Computed values

| Compound | Space group | System | Theory | Remark | Result |
|---|---|---|---|---|---|
| Cr₂TaNbC₄ | #166 | Zr-for-Nb substitution, 1-in-4 replacement | HSE06 | doubtful: the cells may differ in a second way, such as a distortion that only some of them made, so their differences needn't come from the stated change | total magnetic moment per cell 20.81 μB |
| layered LiRhO₂ | - | Cd-for-Li substitution, 1-in-13 replacement | r2SCAN | doubtful: the moment doesn't fit the electron count, so bands are partly filled on this k-mesh | total magnetic moment per cell 0.854 μB; maximum local spin moment 0.077 μB |